Calculated properties

## α-cristobalite SiO$_{2}$(101) with a single-silanol surface concentration of 4.9 × 10¹⁴ cm⁻², reaction O-H* + WCl6 → O-WCl5* + HCl (first ligand exchange), 1.63 nm² cell
HSE06-D3(BJ)//r2SCAN+rVV10 results
calculated thin-slab band gap including surface states before the reaction: 7.75 eV
highest occupied level of the slab relative to the vacuum level before the reaction: -9.19 eV
lowest unoccupied energy level of the starting slab with respect to vacuum: -1.44 eV
calculated thin-slab band gap including surface states after the reaction and removal of any gaseous product: 3.15 eV
top of the slab's occupied states referenced to vacuum after the step once any gaseous product has left: -8.95 eV
lowest unoccupied orbital energy of the slab on the vacuum scale after the step, once any gaseous product has left: -5.80 eV